Computed values

Q: What does DFT-r2SCAN give for the (001) facet of GeSiW (No. 63) (11.6 Å thick layer) (remark: doubtful)?
A: The density of states within about 0.2 eV of the Fermi level is 0.509 states/eV per atom.